Simulation summary

compound & space group & theory & remark & mixing enthalpy with respect to I-42d ZnSiP2 and I-42d ZnSiAs2 [meV per atom] \\
\hline
ZnSiAsP & #24 & r²SCAN50 & doubtful: it includes the strain energy of another functional's geometry & 7.387 \\